loss of one F atom from adsorbed MoO<sub>2</sub>F to the Mo(110) surface, leaving MoO<sub>2</sub>* and F*, at a silicon precoverage of 16.9 atoms per nm², surface cell area 1.12 nm² by optB88-vdW//rev-vdW-DF2 (remark: the same calculation in rev-vdW-DF2 missed its lab check on clean surfaces' barriers; the barrier may be too high, as the path starts above the reactants' lowest state) → reverse barrier height, E<sub>b</sub>,rev, from products at infinite separation on the surface 1.14 eV, coverage-induced shift of the transition-state energy from its clean-surface value, both relative to the gas phase 2.11 eV
surface reaction *HF → *F + *H on the Rh(111) surface already carrying 13.9 fluorine atoms per nm², surface cell area 1.01 nm² by r2SCAN+rVV10//rev-vdW-DF2 (remark: the same calculation in rev-vdW-DF2 missed its lab check on clean surfaces' barriers; an adsorbed atom has sunk below the surface; the products may have a lower form, or attract; the slab's lower magnetic state isn't used) → reverse barrier height, E<sub>b</sub>,rev, from products at infinite separation on the surface 0.01 eV
the reaction H2* + O* → OH* + H* on Ru(0001) precovered with 11.8 O per nm², 1.02 nm² cell by optB88-vdW//rev-vdW-DF2 (remark: the same calculation in rev-vdW-DF2 missed its lab check on clean surfaces' barriers) → reverse barrier height, E<sub>b</sub>,rev, from products at infinite separation on the surface 1.50 eV
elementary step N<sub>2</sub>H<sub>4</sub>* → NH<sub>2</sub>NH* + H* on NH-covered Ir(111) with 7.8 preadsorbed NH per nm², surface cell area 1.03 nm² by RPBE//rev-vdW-DF2 (remark: the layer rearranges into a higher form than its reference, and a lower one may exist) → reverse barrier height, E<sub>b</sub>,rev, from products at infinite separation on the surface 0.64 eV